Calculated properties

Within r²SCAN + SOC, MgS2O6F2 [P-3] is found to have a r2SCAN gap with the coupling of 7.10 eV.
trigonal Pd₂RhSb₆ [P3̄1m, trigonal] was studied in DFT (r2SCAN), where its states at the Fermi level equals 0.40 per eV per atom.
Within r²SCAN+U, hexagonal FeO₄P [P6₃mc, hexagonal] is found to have a distance to the next valence band of its spin of 0.00 eV.
Within r²SCAN+rVV10 shifted to the HSE06 gap, trigonal BiCsI₆Pb [P312, trigonal] is found to have a refractive index at 589 nm (across c) of 2.37 and a refractive index at 589 nm (along c) of 2.34.
Within DFT (r2SCAN), orthorhombic CeIn₄Pd₂ [Pnma, orthorhombic] is found to have a nearest neighbours (Pd–In) of 2.72 Å and a nearest neighbours (Ce–In) of 3.26 Å.
trigonal In₃SbTe₂ [P3̄m1, trigonal] was studied in hybrid DFT (HSE06), where its computed band gap with spin-orbit coupling equals 0.00 eV.
rhombohedral Ag₂Al₇Sr₃ [R3̄m, rhombohedral] was studied in DFT (r2SCAN), where its volume equals 21.9 Å³ per atom.
Within r²SCAN + SOC, monoclinic Ca₃Cl₈Ga₂ [C2/m, monoclinic] is found to have a r2SCAN gap with the coupling of 4.43 eV.
Within r²SCAN+rVV10, cubic Br₆GeMgRb₂ [Fm3̄m, cubic] is found to have a highest NQR line (Br) of 85.1 MHz.
Within DFT (r2SCAN), monoclinic Al₂GeS₄ [C2/m, monoclinic] is found to have an electron mass (at 2° from a) of 0.13 m_e, an electron mass (along b) of 0.32 m_e and an electron mass (at 2° from the normal to the ab plane) of 0.77 m_e.
monoclinic Lu₂O₇Zr₂ [C2/m, monoclinic] was studied in DFT (r2SCAN), where its quadrupole coupling size (Zr) equals 22.1 MHz and its highest NQR line (Zr) equals 6.29 MHz.
Within DFT (r2SCAN), painite (Al₉BCaO₁₈Zr) is found to have a mean Bader basin volume (Ca) of 12.6 Å³, a mean Bader basin volume (Al) of 3.2 Å³, a mean Bader basin volume (Zr) of 9.3 Å³, a mean Bader basin volume (B) of 1.5 Å³ and a mean Bader basin volume (O) of 12.6 Å³.